DFT results

Formula & Space group & System & Functional & Remark & Result \\
\hline
Pb2 Se3 Sn1(100) surface & Cmmm & 9.1 Å film & DFT-PBEsol & - & ionization potential 4.08 eV \\
gamma′-Ni3Al & Pm-3m & Mn substituting for Al, 1 in 8 & DFT-r2SCAN & - & lattice constant a 3.531 Å; mean distance from the doped site to its 12 nearest neighbours 2.508 Å; change in volume per atom 0.374 % \\
Au3 Lu3 Sb4 & I-43d & Hf atom occupying a Lu lattice site (Hf_Lu), 1 in 12 & DFT-r2SCAN & - & lattice constant a 9.770 Å; mean distance from the doped site to its 12 nearest neighbours 3.215 Å; change in volume per atom -0.656 % \\
BaCO3 & Ama2 & Na substituting for Ba, 1 in 6 & RS-DDH & - & computed widest gap near the Fermi level 6.507 eV; net spin moment of the cell 1 μB; largest spin moment on one atom 0.133 μB \\
Rh8Pt & I4/mmm & - & DFT-PBEsol & - & volume 13.7 Å³ per atom \\
Zr6CuAs2 & P-62m & (10-10) surface, 6.4 Å film & DFT (LDA) & - & work function 3.89 eV \\
Ca2 La1 N2 & C2/m & - & rev-vdW-DF2 & - & volume 21.9 Å³ per atom \\
Ge1 Ni1 Os1 Si3 Y2 & Pm & - & HSEsol & - & density of states within about 0.4 eV of the Fermi level 0.358 states/eV per atom \\
Co3 Fe1 Pd3(100) surface & Imm2 & 5.3 Å film & DFT-HSE06 & - & work function 4.24 eV \\
B3 C1 Ca4 Co4 & I4mm & - & DFT (LDA) & doubtful: it includes the strain energy of another functional's geometry & energy of formation -0.37 eV per atom \\
Fe2 Mg1(10-10) surface & P6_3/mmc & 8.3 Å film & MGGAC & - & density of states within about 0.2 eV of the Fermi level 0.634 states/eV per atom; spin polarisation near the Fermi level -50.35 %; largest spin moment on one atom 3.063 μB \\
Nb5 Ta1 & F-43m & - & DFT-PBEsol & - & computed band gap 0.00 eV \\
Be4 Na1 P3 & C2/m & - & MS1 & - & computed band gap 0.95 eV \\
Mo2 Ta5 & - & (001) thin film, about 14 Å thick ({310} on the underlying cubic axes) & DFT-PBEsol & - & density of states within about 0.2 eV of the Fermi level 0.853 states/eV per atom \\
Ca1 La2 Mg5(100) surface & I4/mmm & 7.4 Å film & DFT-HSE06 & - & computed band gap 0.00 eV \\
TaNbCN & P63mc & neutral N vacancy, 32-atom cell & optB88-vdW & - & density of states within about 0.4 eV of the Fermi level 0.317 states/eV per atom \\